Computed values

W<sub>3</sub>Te<sub>2</sub>Se<sub>4</sub> (P-6m2, hexagonal)
functional: r²SCAN+rVV10
mean Bader basin volume (W): 15.1 Å³
mean Bader basin volume (Te): 28.0 Å³
mean Bader basin volume (Se): 26.2 Å³

hexagonal potassium uranium fluoride (K2UF6) (P-62m, hexagonal)
functional: r²SCAN+U
mean Bader basin volume (K): 18.2 Å³
mean Bader basin volume (U): 15.5 Å³
mean Bader basin volume (F): 14.3 Å³

La<sub>5</sub>Mg intermetallic (R32, rhombohedral)
functional: DFT (r2SCAN)
mean Bader basin volume (La): 36.1 Å³
mean Bader basin volume (Mg): 28.5 Å³

La<sub>4</sub>MgZn<sub>2</sub> intermetallic (R-3m, rhombohedral)
functional: DFT (r2SCAN)
mean Bader basin volume (La): 30.5 Å³
mean Bader basin volume (Mg): 19.1 Å³
mean Bader basin volume (Zn): 33.1 Å³

Ag<sub>4</sub>Ga intermetallic (Fdd2, orthorhombic)
functional: DFT (r2SCAN)
mean Bader basin volume (Ag): 17.5 Å³
mean Bader basin volume (Ga): 15.5 Å³

BaPt<sub>2</sub>InSn intermetallic (P2<sub>1</sub>/m, monoclinic)
functional: DFT (r2SCAN)
mean Bader basin volume (Ba): 25.5 Å³
mean Bader basin volume (Pt): 27.2 Å³
mean Bader basin volume (In): 21.1 Å³
mean Bader basin volume (Sn): 20.9 Å³

scandium hafnium ruthenium germanide (Sc<sub>2</sub>HfRu<sub>3</sub>Ge<sub>3</sub>) (Amm2, orthorhombic)
functional: DFT (r2SCAN)
mean Bader basin volume (Sc): 10.3 Å³
mean Bader basin volume (Hf): 13.3 Å³
mean Bader basin volume (Ru): 19.4 Å³
mean Bader basin volume (Ge): 17.7 Å³

cesium gadolinium iron oxide (CsGdFeO<sub>3</sub>) (P2<sub>1</sub>/m, monoclinic)
functional: r²SCAN+U
mean Bader basin volume (Cs): 35.2 Å³
mean Bader basin volume (Gd): 15.1 Å³
mean Bader basin volume (Fe): 11.1 Å³
mean Bader basin volume (O): 17.2 Å³

cobalt germanide (Co<sub>19</sub>Ge<sub>12</sub>) (P1, triclinic)
functional: DFT (r2SCAN)
mean Bader basin volume (Co): 11.1 Å³
mean Bader basin volume (Ge): 14.3 Å³

EuHf(BO<sub>3</sub>)<sub>2</sub> (R-3, rhombohedral)
functional: DFT (r2SCAN)
mean Bader basin volume (Eu): 18.7 Å³
mean Bader basin volume (Hf): 9.9 Å³
mean Bader basin volume (B): 1.6 Å³
mean Bader basin volume (O): 14.9 Å³

Tl<sub>3</sub>AtCl<sub>2</sub> (C2/c, monoclinic)
functional: r²SCAN+rVV10
mean Bader basin volume (Tl): 33.0 Å³
mean Bader basin volume (At): 51.2 Å³
mean Bader basin volume (Cl): 33.4 Å³

SrNiCuGa intermetallic (R3m, rhombohedral)
functional: DFT (r2SCAN)
mean Bader basin volume (Sr): 21.1 Å³
mean Bader basin volume (Ni): 19.2 Å³
mean Bader basin volume (Cu): 18.9 Å³
mean Bader basin volume (Ga): 20.8 Å³

C<sub>17</sub>H<sub>20</sub>N<sub>2</sub>O (P1, triclinic)
functional: r²SCAN+rVV10
mean Bader basin volume (C): 10.0 Å³
mean Bader basin volume (H): 6.5 Å³
mean Bader basin volume (O): 16.5 Å³
mean Bader basin volume (N): 12.2 Å³

C15 LaNi<sub>2</sub>
functional: DFT (r2SCAN)
mean Bader basin volume (La): 19.4 Å³
mean Bader basin volume (Ni): 14.7 Å³

BaY2ZnO5 (Pnma)
functional: DFT (r2SCAN)
mean Bader basin volume (Ba): 22.9 Å³
mean Bader basin volume (Y): 12.1 Å³
mean Bader basin volume (Zn): 9.4 Å³
mean Bader basin volume (O): 13.6 Å³

Mg<sub>5</sub>ZrRh<sub>6</sub> intermetallic (Cmmm, orthorhombic)
functional: DFT (r2SCAN)
mean Bader basin volume (Mg): 5.2 Å³
mean Bader basin volume (Zr): 12.5 Å³
mean Bader basin volume (Rh): 24.0 Å³